DFT results

When the Ir(001)/P4mm-PbTiO3(001)/Ir(001) junction in short circuit (16 cation planes thick, ending in TiO2 below and PbO above, fcc Ir strained to fit the film, abrupt single-domain model, polarized toward the top interface, at the interface that the polarization points away from) is calculated with r²SCAN+rVV10 (remark: not checked against measurements), the number of contacts per unit area between film O and electrode Ir atoms is 13.3 per nm², the closest O(film)···Ir(electrode) contact is 2.03 Å, the avg. contact length, film O to electrode Ir is 2.03 Å, the number of contacts per unit area between film Ti and electrode Ir atoms is 26.6 per nm², the closest Ti(film)···Ir(electrode) contact is 3.04 Å and the avg. contact length, film Ti to electrode Ir is 3.04 Å.